Simulation summary

compound; symmetry; theory; remark; largest atomic moment [μB]; magnetisation [T]; lead of parallel spins over the best other order [meV per magnetic atom]
Mg2Ni3F12; R-3; r²SCAN+U; the magnetic order is undecided; 1.75; 0.25; 0.0